Simulation summary

| Compound | Space group | System | Theory | Remark | Result |
|---|---|---|---|---|---|
| amorphous oxide with a metal composition of In:Ga:Zn = 4:1:1 | - | In atom (bonded to 5 O at 2.04 to 2.22 Å), defect-free, quenched sample 3 | LAK on r²SCAN geometries | such values missed their lab check, which had only other elements; a learned potential made the glass | quadrupole coupling C_Q of ¹¹⁵In -298 MHz |
| interstitial H near the interface of amorphous SiO2 on amorphous InGaZnO4 | - | 1.0 Å into the amorphous InGaZnO4 from interface 1, bonded to 1 O at charge +1, bonded to 2 Ga at charge -1, Fermi level at the VBM of amorphous InGaZnO4, against H2 molecules | r²SCAN | one site in one model; not checked against measurements | formation energy (charge +1) -2.33 eV; formation energy (charge 0) 2.31 eV; formation energy (charge -1) 3.15 eV |
| rhombohedral La2CCl | R-3m | r2SCAN structure | LAK | - | ballistic conductance per area (across the (0001) plane) 0.182 ×10¹⁵ S/m²; ballistic conductance per area (across the (10-10) plane) 0.417 ×10¹⁵ S/m²; ballistic conductance per area (across the (11-20) plane) 0.424 ×10¹⁵ S/m²; ballistic conductance per area (across the (10-11) plane) 0.413 ×10¹⁵ S/m² |
| organosilicate glass (SiCOH) with CH2 as a quarter of its bridges (modelled as Si32C16O48H32) | - | reaction Si-C + H2O → Si-OH + H-C of one molecule with one Si-C bond, at one 1.84 Å bond picked for a low transition state, with the attacked Si bonded to 2 O and 2 C, and the leaving C to 2 H and 2 Si at angles of 105°, 113° and 122° to the bond, with the molecule beside it, before it reacts | r²SCAN+rVV10 | the glass is a bond-switching model | Bader charge of the attacked Si 3.03 e; Bader charge of the leaving C -1.48 e; Bader charge of the molecule's O -1.25 e; Bader charge of the transferred H 0.63 e |
| amorphous SiO2 with 4.1 OH per nm² | - | bis(cyclopentadienyl)ruthenium adsorbed on a full inhibitor layer of trimethoxy(propyl)silane (bound by Si(nPr)(OMe)3 + H* → SiC5H13O2* + CH4O; 2.8 per nm²), 1.45 nm² cell | transition-state theory on r²SCAN+rVV10 | not checked against measurements; one patch of a glass that a learned potential made; the slab has a lower form; with estimated vibrations | Arrhenius activation energy of molecular desorption (250 °C) 0.40 eV; log10 of the prefactor of molecular desorption in s⁻¹ (250 °C) 16.3; log10 of the rate constant of molecular desorption in s⁻¹ (150 °C) 11.5; log10 of the rate constant of molecular desorption in s⁻¹ (250 °C) 12.5; log10 of the rate constant of molecular desorption in s⁻¹ (350 °C) 13.1 |
| Ru(0001) (clean) | - | band of the up-and-down vibration of H bonded to three Ru (one mode per cell) at the reacting site after the step aniline → NHPh* + H* (aniline dissociates at a bond to H), 1.0 nm² cell | r²SCAN+rVV10 | not checked against measurements; the product may have lower forms | infrared intensity (per cell, field normal to the surface) 0.3 km/mol |
| Mo(OH)Cl4* dissociation to MoOCl4* + H* at the (110) surface of molybdenum | - | - | rev-vdW-DF2 | further bonds break past the saddle | O-H distance in the transition state (breaking bond) 1.30 Å; magnitude of the transition state's imaginary frequency (rigid slab) 1472 cm-1; net Bader charge on the adsorbate in the transition state -2.03 e; zero-point correction to the forward barrier -0.20 eV |
| Mn substituting for Ir at the Σ3 (112)[1-10] symmetric tilt grain boundary in CsCl-type IrAl | - | most stable site, one solute atom per 0.88 nm² | r²SCAN | - | shortest Mn-Ir distance from the solute 2.59 Å; shortest Mn-Al distance from the solute 2.61 Å; Bader charge of the Mn solute 0.39 e; Hirshfeld magnetic moment of the Mn solute 3.75 μB; Voronoi volume of the Mn solute 14.3 Å³ |
| the aqueous oxidation of the Si-Si bond of Si(SiH3)2(OH)-SiH3 (a cluster model of silicon) by H2O2 with H3O⁺ | - | 3 further explicit waters, etchant at 1 mol/L, its parts already together, one-step oxidation | B3LYP-D4/C-PCM | this method missed its lab check | Gibbs energy rise at 25 °C (between the two points that set ωB97M-V's barrier) 100.2 kJ/mol |
| HCOOH* dissociation to COOH* + H* at the (110) surface of tungsten | - | - | RPBE//rev-vdW-DF2 | not checked against measurements | reaction energy (each species adsorbed separately) -0.58 eV |
| Si2N2O | Cmc21 | Al on Si's site, charge -1, C1 symmetry | r²SCAN | - | bond length Al-O (at the defect) 1.717 Å; net spin moment 0 μB |
| hexagonal GaN | - | Cr on the Ga site, in its lowest form at each charge | HSEsol | not checked against measurements | lowest principal value of the elastic dipole (positive if it expands the crystal) (charge -1, Fermi level at the valence band top) 4.7 eV; middle principal value of the elastic dipole (positive if it expands the crystal) (charge -1, Fermi level at the valence band top) 5.5 eV; highest principal value of the elastic dipole (positive if it expands the crystal) (charge -1, Fermi level at the valence band top) 5.5 eV |